DFT results

Compound, System, Theory, Remark, Result
vacant Ga site near the interface of pseudomorphic In₀.₅Ga₀.₅As on InP(001), "5.2 Å into the In₀.₅Ga₀.₅As from interface 1, site bonded to 4 As", HSE06, one site in one model; a metastable level; a broken-symmetry spin state; this method missed its lab check, "ε_vert(-1→-2) − E_VBM(In₀.₅Ga₀.₅As) 0.37 eV; E_rel (q: -1 → -2, after the vertical transition) 0.14 eV; ε_vert(-2→-1) − E_VBM(In₀.₅Ga₀.₅As) 0.12 eV; E_rel (q: -2 → -1, after the vertical transition) 0.11 eV; ΔQ = (Σ mi ΔR_i²)^½ between charge states -1 and -2 3.3 amu^½ Å"
As-vacancy defect near the interface between Al₂O₃ and In₀.₅Ga₀.₅As(110), "d = 3.1 Å from interface 1 on the In₀.₅Ga₀.₅As side, upper In₀.₅Ga₀.₅As (110) face contacting Al₂O₃, 2×Ga + 2×In coordination", HSE06, one site in one model; includes a wider rearrangement of the stack; not converged with the cell's size; this method missed its lab check; includes rebonding, "ε_vert(+1→0) − E_VBM(In₀.₅Ga₀.₅As) 0.97 eV; E_rel (q: +1 → 0, after the vertical transition) 0.54 eV; ε_vert(0→+1) − E_VBM(In₀.₅Ga₀.₅As) 0.01 eV; E_rel (q: 0 → +1, after the vertical transition) 0.43 eV; ΔQ = (Σ mi ΔR_i²)^½ between charge states +1 and 0 11.4 amu^½ Å"